Computed values

Compound & Space group & System & Method & Result \\
\hline
HfZrGe2O8 & I-4 & - & PBEsol & calculated bandgap energy 3.78 eV \\
zinc-blende beryllium monosulfide & - & - & PBEsol & ⟨ε$_{∞}$⟩ 5.386; long-wavelength refractive index n$_{∞}$ averaged over polarisation directions 2.321; optical birefringence (extraordinary minus ordinary) 0.000 \\
Ru$_{2}$CTe & Pmn2$_{1}$ & -1.6% biaxial strain in the (001) plane & PBE & maximum first-shell Te–neighbour separation r$_{max}$ 3.067 angstrom; out-of-plane strain normal to (001) 2.201 % \\
MgAl2ZrO6 & R32 & - & rigid-ion Morse (force field) & atomic volume 9.5 Å3/atom \\
Mg2CdZnO4 & P3m1 & P3m1 order with 20% unlike pairs & PBEsol & atomic volume 12.9 Å3/atom \\
AgCuIn & Imma & on the lattice of AgCuHg & PW91 & calculated bandgap energy 0.00 eV \\
ordered SnS$_{0.5}$Se$_{0.5}$ & Pmmn & - & MACE-MPA-0 (machine-learned potential) & atomic volume 26.5 Å3/atom \\
CaPd$_{2}$ZrSn$_{2}$ & R3m & - & SevenNet-l3i5 (machine-learned potential) & lowest q = 0 optical phonon frequency ν$_{opt}$ (minus sign if imaginary) 54.61 cm⁻¹ \\
ordered Ga$_{0.75}$Al$_{0.25}$Sb$_{0.25}$As$_{0.75}$ & Cm & - & HSE06@PBE & calculated bandgap energy 0.75 eV \\
Sc2Ge2Se5 & P-3m1 & - & GW (G0W0 from PBE) & calculated bandgap energy 1.09 eV \\
HfZr$_{2}$S$_{6}$ & - & ultrathin sheet, +1.5% uniaxial strain in its plane, at right angles to a shortest lattice vector & HSE06@PBE & calculated minimum direct band gap 2.266 eV \\
GeSi3C3Sn & P3m1 & - & SevenNet-l3i5 (machine-learned potential) & enthalpy of formation 0.32 eV/atom \\